formula & space group & case & method & remark & result \\
\hline
Li2LaBiSe4 & P2/m & - & HSE & - & volume 24.9 Å³/atom \\
SnHgSe$_{2}$ & - & ultrathin sheet & HISS & - & computed band gap 0.98 eV \\
Pt$_{6}$SnPb & Fm-3m & SL with (m, n) = (1, 1) & rMS-RPBEl & doubtful: it includes the strain energy of another functional's geometry & formation energy -0.21 eV/atom \\
VCuIn & P4/nmm & - & r²SCAN & - & volume 15.3 Å³/atom \\
HfZr$_{3}$Ti$_{3}$In & P3m1 & SL with (m, n) = (2, 2) & GGA-PBEsol & - & formation energy -0.04 eV/atom \\
scheelite HfGeO$_{4}$ & - & - & PBEsol0 & - & onset of strong absorption (10 per μm) 7.245 eV; reflectance at 589 nm 10.30 %; refractive index at 589 nm 1.945; extinction coefficient at 589 nm 0.000; refractive index at 193 nm 2.262; extinction coefficient at 193 nm 0.000 \\
Ti8CoIr & P21/m & 2 + 2 superlattice & SG4 & - & density of states within about 0.4 eV of the Fermi level 1.269 states/eV per atom \\
Ti$_{3}$V$_{3}$MoFe & R-3 & SL with (m, n) = (2, 2) & DFT-LDA & - & density of states within about 0.4 eV of the Fermi level 1.253 states/eV per atom \\
SrCaMgH6 & P3m1 & 1 + 1 superlattice & rSCAN & doubtful: it includes the strain energy of another functional's geometry & formation energy -0.51 eV/atom \\
TaSeS & R-3m & SL with (m, n) = (4, 4) & rev-vdW-DF2 & - & density of states within about 0.4 eV of the Fermi level 0.479 states/eV per atom \\
Sr$_{2}$AlInBi$_{4}$ & Pmma & SL with (m, n) = (2, 2) & HISS+SOC & - & volume 30.7 Å³/atom \\
Cs$_{2}$BiSbS$_{4}$ & R3m & SL with (m, n) = (1, 1) & HSE & - & computed band gap 1.15 eV \\